Q: What does DFT (r2SCAN) give for sodalite-type Sr₄Al₆O₁₂S(211) surface?
A: The surface energy is 1.36 J/m2.

Q: What does r²SCAN+D4 give for C₆N₄(001) surface (P2₁/c)?
A: The surface energy is 0.11 J/m2.

Q: What does DFT (r2SCAN) give for Pd₅Au₂Sn(001) surface (I4/mmm)?
A: The surface energy is 1.52 J/m2.

Q: What does DFT (r2SCAN) give for NiAs-type MnSb(213̄0) surface?
A: The surface energy is 0.90 J/m2.

Task: estimate the DFT (r2SCAN) result for Sc₂Rh₃Au₃(010) surface (Pmmm).
Answer: surface energy 1.84 J/m2

Q: What does DFT (r2SCAN) give for Sr₂TiRuO₆(110) surface (P4/mmm)?
A: The surface energy is 1.39 J/m2.

Task: estimate the DFT (r2SCAN) result for Na₂AuBi₂(201̄) surface (C2/m).
Answer: surface energy 0.30 J/m2

Q: What does DFT (r2SCAN) give for SrCaP₂(101̄1) surface (P6̄2m)?
A: The surface energy is 0.86 J/m2.

Task: estimate the DFT (r2SCAN) result for Zr₅Co₄Ni(001) surface (P4/mmm).
Answer: surface energy 2.10 J/m2

Q: What does DFT (r2SCAN) give for the (001) surface of Mn3Co (Cmcm)?
A: The surface energy is 1.98 J/m2.

Q: What does DFT (r2SCAN) give for the (112) surface of TaRhGe (Pnma)?
A: The surface energy is 1.97 J/m2.

Q: What does DFT (r2SCAN) give for chalcopyrite CaGeN₂(102) surface?
A: The surface energy is 1.61 J/m2.

Q: What does DFT (r2SCAN) give for Mn₂Co₃Si(101̄2) surface (P6₃/mmc)?
A: The surface energy is 2.18 J/m2.

Q: What does DFT (r2SCAN) give for the (112) surface of Cu4MnSe4 (I-42m)?
A: The surface energy is 0.40 J/m2.

Q: What does DFT (r2SCAN) give for Mn₂Al₅(213̄0) surface (P6₃/mmc)?
A: The surface energy is 1.59 J/m2.

Task: estimate the DFT (PBEsol) result for TiV₅(1̄11) surface (P1̄).
Answer: surface energy 2.55 J/m2

Q: What does DFT (r2SCAN) give for the (103) surface of CuCrRhSe4 (Imma)?
A: The surface energy is 0.76 J/m2.

Q: What does DFT (r2SCAN) give for Zr₃TiO₈(112) surface (I4̄2m)?
A: The surface energy is 1.34 J/m2.

Q: What does DFT (r2SCAN) give for CaAgF₅(102̄) surface (P1̄) (remark: may be polar)?
A: The surface energy is 0.40 J/m2.

Task: estimate the r²SCAN+U result for the (101) surface of NiMnSc2O6 (P21/c).
Answer: surface energy 1.75 J/m2

Q: What does DFT (r2SCAN) give for the (21-30) surface of LiCdSb (P63mc)?
A: The surface energy is 0.44 J/m2.

Q: What does DFT (r2SCAN) give for the (31-1) surface of Fe2Co5 (C2/m)?
A: The surface energy is 2.56 J/m2.

Task: estimate the DFT (r2SCAN) result for NdNb₂O₆F(110) surface (Imma) (remark: may be polar).
Answer: surface energy 1.77 J/m2

Task: estimate the r²SCAN+D4 result for C₄S₂F₁₂(012) surface (P2₁/c).
Answer: surface energy 0.10 J/m2